HSE06 on r2SCAN geometries gives an O atom (bonded to 2 In and 1 Ga; 1.78 Å from the defect) at interstitial H (charge +1; as a hydroxyl; nearest metals Ga at 2.4 Å, In at 2.6 Å, In at 2.7 Å, In at 2.8 Å and In at 3.1 Å) in amorphous InGaZnO_x (In/Ga/Zn molar ratio 2/1/3) (remark: such values missed their lab check; a learned potential made the glass) a NQCC C_Q for ¹⁷O of 4.08 MHz.